{"formula": "Sc5Ru4In", "sg": "P4/mmm", "xc": "HSE06", "remark": "doubtful: it includes the strain energy of another functional's geometry", "formation energy [eV/atom]": -0.74}
{"formula": "MgPtPdAl", "sg": "F-43m", "case": "(110) surface, 8.7 Å film", "xc": "HISS", "work function [eV]": 4.54}
{"formula": "(0 0 1) TiNiP surface", "sg": "Pnma", "case": "3.4 Å thick film", "xc": "HSE06", "density of states within about 0.2 eV of the Fermi level [states/eV per atom]": 0.593}
{"formula": "HfTa2Nb2C5", "sg": "R-3m", "case": "neutral vacancy on the Nb sublattice (VNb), 40-atom host supercell, chemical potentials taken from the elemental phases", "xc": "PET-OMat-S (machine-learned potential)", "formation energy [eV]": 4.94}
{"formula": "Tl4CdHgSe4", "sg": "P2/m", "xc": "r2SCAN", "shear modulus (Hill average) [GPa]": 4.89, "Young's modulus (Hill average) [GPa]": 13.28, "energy of mixing from Tl2HgSe2 and Tl2CdSe2 in the Pbam structure [meV/atom]": 0.112, "Poisson's ratio (Hill average)": 0.359, "longitudinal speed of sound in a polycrystal [km/s]": 1.696, "transverse speed of sound in a polycrystal [km/s]": 0.796}
{"formula": "W2TiMoSi4", "sg": "Pmm2", "case": "neutral Si vacancy (next to 4 Mo, 6 Si and 2 W), 32-atom cell", "xc": "r2SCAN", "density of states within about 0.4 eV of the Fermi level [states/eV per atom]": 0.505}
{"formula": "ScIrCoGa", "sg": "F-43m", "xc": "PET-OMat-S (machine-learned potential)", "bulk modulus [GPa]": 170}
{"formula": "Cd4Zn3SeTe6", "sg": "R3m", "case": "Sb at the Te position (SbTe) (site 3 of 6), 1 of 18 replaced", "xc": "HSE06", "calculated gap between filled and empty levels [eV]": 0.000}
{"formula": "(0 1 0) sodium ozonide surface", "sg": "Imm2", "case": "13.5 Å thick film", "xc": "r2SCAN", "work function [eV]": 5.53}
{"formula": "Sn6CuAg5", "sg": "R-3", "xc": "r2SCAN", "density of states within about 0.4 eV of the Fermi level [states/eV per atom]": 0.360}
{"formula": "Fe6Co3Pt4Ni3", "sg": "Cmmm", "case": "Ir substituting for Co (next to 8 Fe and 4 Pt), 1 in 6", "xc": "r2SCAN", "substitution energy [eV]": 0.03}
{"formula": "(10-11) AgCu8 surface", "sg": "R-3", "case": "3.8 Å thick film", "xc": "EAM (force field)", "surface energy [J/m2]": 1.55}
{"formula": "Mn5Si3-type Zr5Si3", "sg": "P63/mcm", "case": "Fe substituting for Si, 1 in 12", "xc": "r2SCAN", "substitution energy [eV]": 2.94}
{"formula": "Ta2V3Mo", "sg": "R-3m", "xc": "PBEsol", "formation energy [eV/atom]": -0.15}
{"formula": "Ti3WGe4Si4", "sg": "P2", "case": "Nb substituting for Ti (next to 6 Ge, 4 Si, 2 Ti and 2 W), 1 in 6", "xc": "r2SCAN", "density of states within about 0.4 eV of the Fermi level [states/eV per atom]": 0.378}
{"formula": "HfPd5Zn", "sg": "P4/mmm", "xc": "r2SCAN", "density of states within about 0.4 eV of the Fermi level [states/eV per atom]": 0.480}
{"formula": "Mg5PdAl", "sg": "P4/mmm", "case": "In substituting for Mg (14-fold site), 1 in 20", "xc": "r2SCAN+rVV10", "substitution energy [eV]": 0.04}
{"formula": "TaAg4", "sg": "I4/m", "xc": "r2SCAN-L", "density of states within about 0.4 eV of the Fermi level [states/eV per atom]": 0.725}
{"formula": "CsCdInP2", "sg": "C2/m", "xc": "rev-vdW-DF2", "mean electron effective mass [m_e]": 0.13}
{"formula": "In2Ga2SSe3", "sg": "P3m1", "case": "Zn at the In position (ZnIn) (next to 1 In and 3 S), 1 of 8 replaced", "xc": "HSE06", "calculated widest gap near the Fermi level [eV]": 1.210, "calculated gap between filled and empty levels [eV]": 0.000}
{"formula": "Ra2VNbO6", "sg": "Fm-3m", "case": "neutral O vacancy, 30-atom cell", "xc": "r2SCAN", "remark": "not the ground state", "density of states within about 0.4 eV of the Fermi level [states/eV per atom]": 0.165, "spin polarisation near the Fermi level [%]": 97.60, "net spin moment of the cell [μB]": 8, "largest spin moment on one atom [μB]": 1.863}
{"formula": "Pd7ZnAs2Te2", "sg": "I4/mmm", "case": "neutral vacancy on the Pd sublattice (VPd) (10-fold site), 24 atoms per supercell", "xc": "HSE12", "density of states within about 0.4 eV of the Fermi level [states/eV per atom]": 0.308}
{"formula": "(1 0 0) AgCu7 surface", "sg": "I4/mmm", "case": "7.3 Å thick film", "xc": "r2SCAN", "density of states within about 0.2 eV of the Fermi level [states/eV per atom]": 0.314}
{"formula": "4H-tin disulfide", "case": "Li at the Sn position (LiSn), 1 of 8 replaced", "xc": "vdW-DF", "substitution energy [eV]": 1.73}
{"formula": "Pt2AuZn3", "sg": "P4/mmm", "xc": "PET-OMat-S (machine-learned potential)", "lowest optical phonon at the zone centre (negative if imaginary) [cm⁻¹]": 41.91}
{"formula": "LiScPb2O6", "sg": "R3", "case": "In at the Pb position (InPb) (site 1 of 2), 12.5% In substitution", "xc": "HSE06", "net spin moment of the cell [μB]": 1, "largest spin moment on one atom [μB]": 0.156}
{"formula": "(11-20) CrMo2CN2 surface", "sg": "P-6m2", "case": "4.2 Å thick film", "xc": "PBEsol", "surface energy [J/m2]": 3.03}
{"formula": "(1 0 0) La3Ir surface", "sg": "Pnma", "case": "11.0 Å thick film", "xc": "HSE06", "density of states within about 0.2 eV of the Fermi level [states/eV per atom]": 0.950}
{"formula": "(1 0 0) Hf2B3 surface", "sg": "Cmcm", "case": "3.4 Å thick film", "xc": "r2SCAN", "calculated band gap [eV]": 0.00}
{"formula": "(0 0 1) Pd2AsSe surface", "sg": "P21/c", "case": "14.2 Å thick film", "xc": "HSE06", "work function [eV]": 5.09}
{"formula": "GeSi2C3", "sg": "Cm", "case": "B at the Si position (BSi) (3-fold site), 1 of 12 replaced", "xc": "r2SCAN", "substitution energy [eV]": 1.16}
{"formula": "Pt5Cu4", "sg": "I4/mmm", "xc": "r2SCAN", "volume [Å³/atom]": 13.8}